First-principles data

CoNi electrode on a-HfO2
functional: r²SCAN
remark: a learned potential made the glass
work function of the parted electrode: 4.37 eV
unrelaxed work of separation: 2.00 J/m²

MoTi on amorphous Al2O3
functional: r²SCAN
remark: a learned potential made the glass
work function of the parted electrode: 3.68 eV
unrelaxed work of separation: 2.92 J/m²